DFT results

formula, system, functional, remark, result
Al(C2H5)3Cl(ads) on NiAl(100) with Al termination, -, rev-vdW-DF2, -, shortest adsorbate-to-substrate C–Al bond distance 2.08 angstrom; shortest adsorbate-to-substrate Cl–Al bond distance 2.44 angstrom; length of the longest Al-C bond within the adsorbed species 2.26 angstrom; carbon–carbon bond length in the adsorbate 1.53 angstrom; intramolecular Al–Cl bond length of the adsorbed species 2.32 angstrom
CH3CHNCH3 adsorbed on Al-terminated Ni2Al3(10-11), -, rev-vdW-DF2, -, shortest adsorbate-to-substrate C–Al bond distance 2.09 angstrom; shortest adsorbate-to-substrate N–Al bond distance 1.98 angstrom; carbon–carbon bond length in the adsorbate 1.53 angstrom; length of the longest C-N bond within the adsorbed species 1.51 angstrom
AlEt3 adsorbed on bare AlN(10-10), "coverage 1.08 per nm², intact", r2SCAN+rVV10, "partly dissociated, with a bond stretched by over 18%; at best metastable, as a reacted form is lower in r2SCAN+rVV10", shortest C(adsorbate)-Al(surface) bond length 2.08 angstrom; shortest Al(adsorbate)-N(surface) bond length 1.86 angstrom; largest Δr(Al–C) upon adsorption 0.416 angstrom; largest Δr(C–H) upon adsorption 0.018 angstrom